Simulation summary

| Crystal | Space group | System | Method | Remark | Result | experimental value |
|---|---|---|---|---|---|---|
| Sr$_2$AuO$_2$Br | R$\bar{3}$m, #166 | - | LAK | doubtful: it includes the strain energy of another functional's geometry | formation enthalpy -2.35 eV per atom | - |
| Hf$_2$GaAs$_3$ | P$\bar{4}$m2, #115 | - | SevenNet-0 (machine-learned potential) | - | lowest optical phonon frequency at Γ (imaginary shown as negative) 47.04 cm^-1 | - |
| Hf$_2$PtS$_6$ | P$\bar{3}$m1, #164 | +1% uniaxial strain parallel to [11$\bar{2}$0] | HSE06+D3 | - | a-axis lattice constant 3.584 Å; lattice constant c 17.27 Å; crystal density 6.398 g/cm3; mean nearest-neighbour distance 2.475 Å; shortest S–neighbor distance in the first coordination shell 2.381 Å; maximum distance from S to its first-shell neighbors 2.531 Å | - |
| AlNbO$_4$ (aluminum orthoniobate) | I4$_1$md, #109 | - | MACE-MPA-0 (machine-learned potential) | - | bulk modulus K 195 GPa | - |
| titanium(IV) oxide(B) | - | - | SCAN0 | - | calculated band-gap energy 5.45 eV | band gap = 3.0 eV (TiO2 (B), n-type) |
| Al$_2$PSb | Cm, #8 | - | HSE | - | a-axis lattice constant 13.59 Å; lattice constant b 4.109 Å; lattice constant c 7.134 Å; crystal density 3.499 g/cm3; mean nearest-neighbour distance 2.448 Å; angle between the a and c axes of the conventional cell 100.1 degrees | - |
| Ca$_2$Zr$_3$O$_8$ | C2/m, #12 | - | SevenNet-0 (machine-learned potential) | - | formation enthalpy -3.27 eV per atom | - |
| AgInSe$_2$ (AISe) | Pmn2$_1$, #31 | - | PET-OMat-S (machine-learned potential) | - | formation enthalpy -0.37 eV per atom | AgInSe2 (I-42d): formation enthalpy = -241.8 kJ/mol |
| Sb$_2$CrO$_2$Se$_3$ | I4/mmm, #139 | - | PBEsol+DMFT | - | largest persistent d-electron local moment in the paramagnet 3.567 Bohr magnetons; highest instantaneous on-site magnetic moment of the d electrons 3.760 Bohr magnetons | - |
| SnGe$_5$Si$_2$ | Cmm2, #35 | +4.5% biaxial strain parallel to (001) | r²SCAN | - | a-axis lattice constant 8.455 Å; lattice constant b 8.475 Å; lattice constant c 5.536 Å; crystal density 4.504 g/cm3; mean nearest-neighbour distance 2.504 Å; shortest Ge–neighbor distance in the first coordination shell 2.477 Å | - |
| In$_2$PbI$_5$Cl | P1, #1 | - | r²SCAN | - | bulk modulus K 10 GPa | - |
| AgZnAlSe3 | Cm | - | MACE-MPA-0 (machine-learned potential) | - | mean atomic volume 24.9 A^3/atom | - |